First-principles data

With DFT (r2SCAN), we obtain for Hf6 Ni2 S1 (C2/m, no. 12) an interband ε2 (3 eV) of 13 and an interband ε2 (5 eV) of 9.0.
With DFT (r2SCAN), we obtain for antiperovskite Fe$_3$PtN an interband ε2 (0.5 eV) of 49, an interband ε2 (0.75 eV) of 36, an interband ε2 (1 eV) of 22, an interband ε2 (1.25 eV) of 20, an interband ε2 (1.5 eV) of 22 and an interband ε2 (2 eV) of 18.
With DFT (r2SCAN), we obtain for Ge1 Mn1 Ru1 (P$\bar{6}$2m, no. 189) an interband ε2 (3 eV) of 20 and an interband ε2 (5 eV) of 9.2.
Calculations on La1 N1 Ni2 P1 (Cmcm, no. 63) with DFT (r2SCAN) yield an interband ε2 (0.5 eV) of 50, an interband ε2 (0.75 eV) of 39, an interband ε2 (1 eV) of 25, an interband ε2 (1.25 eV) of 18, an interband ε2 (1.5 eV) of 16 and an interband ε2 (2 eV) of 12.